Simulation summary

Calculations on tetragonal Co2 Sb2 Ti1 V1 in #115 with PET-OMat-S (machine-learned potential) yield a formation energy per atom of -0.42 eV atom⁻¹.
With RPA@r2SCAN, we obtain for monoclinic Hf1 N4 Ti1 Zn2 in #10 a formation energy per atom of -0.92 eV atom⁻¹.
With PBEsol, we obtain for orthorhombic Cd2 Mg1 Se5 Zn2 in #44 a formation energy per atom of -0.72 eV atom⁻¹.
With rVV10, we obtain for Ti$_{2}$CCl$_{2}$ MXene a formation energy per atom of -1.51 eV atom⁻¹.
Calculations on cubic Co1 Fe2 Sn1 in #216 with PET-OMat-S (machine-learned potential) yield a formation energy per atom of 0.01 eV atom⁻¹.
With rMS-RPBEl, we obtain for triclinic Mg3 S2 Se2 Te2 Zn3 in #1 (remark: doubtful: it includes the strain energy of another functional's geometry) a formation energy per atom of -0.83 eV atom⁻¹.
With PET-MAD-S 1.6 (machine-learned potential), we obtain for rhombohedral Al3 As3 In2 P2 in #160 a formation energy per atom of -0.52 eV atom⁻¹.
Calculations on tetragonal In2 Pt1 Sc3 in #123 with HSE06 yield a formation energy per atom of -0.81 eV atom⁻¹.
Calculations on TaRuNiZn in F-43m with HSE06 yield a formation energy per atom of -0.32 eV atom⁻¹.
Calculations on tetragonal Ge5 Pb1 in #115 with r2SCAN+rVV10 yield a formation energy per atom of 0.14 eV atom⁻¹.
Calculations on LiPbBr3 in P21/m with optB88-vdW yield a formation energy per atom of -1.46 eV atom⁻¹.
Calculations on trigonal Hf2 Se4 Te2 Zr1 in #156 with LDA (remark: doubtful: it includes the strain energy of another functional's geometry) yield a formation energy per atom of -1.15 eV atom⁻¹.
Calculations on Mo2TaSi3 in Amm2 with SevenNet-l3i5 (machine-learned potential) yield a formation energy per atom of -0.28 eV atom⁻¹.
With r2SCAN, we obtain for rhombohedral Ba1 Hf1 Sb2 in #166 a formation energy per atom of -0.93 eV atom⁻¹.
Calculations on orthorhombic In1 Pt2 Zn1 in #47 with PBEsol yield a formation energy per atom of -0.46 eV atom⁻¹.
With WC, we obtain for trigonal Bi3 Sb2 Se1 in #164 (remark: doubtful: it includes the strain energy of another functional's geometry) a formation energy per atom of -0.06 eV atom⁻¹.
With r2SCAN+SOC, we obtain for orthorhombic In1 Na1 S1 in #63 (remark: doubtful: it includes the strain energy of another functional's geometry) a formation energy per atom of -0.94 eV atom⁻¹.
Calculations on cubic Au1 La2 in #225 with HSE06 yield a formation energy per atom of -0.40 eV atom⁻¹.
Calculations on orthorhombic Al5 Ga2 P7 in #44 with HSE06 yield a formation energy per atom of -0.67 eV atom⁻¹.
With PBEsol, we obtain for orthorhombic Au5 Co1 in #65 (remark: not the ground state) a formation energy per atom of 0.15 eV atom⁻¹.
Calculations on rhombohedral Al4 As3 In1 N2 in #160 with r2SCAN yield a formation energy per atom of -0.49 eV atom⁻¹.
With RPA@r2SCAN, we obtain for YZrP2 in R-3m a formation energy per atom of -1.65 eV atom⁻¹.
With PBEsol, we obtain for hexagonal Ba3 Ga1 N3 in #176 a formation energy per atom of -0.63 eV atom⁻¹.
Calculations on trigonal Hf1 I6 Li2 in #162 with r2SCAN+rVV10 yield a formation energy per atom of -1.47 eV atom⁻¹.